DFT results

Rh Σ11(113) GB + O (interstitial, site 1)
functional: PET-MAD (a learned potential)
segregation energy per defect: -0.874 eV
boundary energy: -0.739 J/m²
excess volume: 0.884 Å

Σ3(111) grain boundary of iridium with solute B in interstice 1
functional: r²SCAN (relaxing)
segregation energy per defect: -0.71 eV
boundary energy: -1.58 J/m²
excess volume: 1.05 Å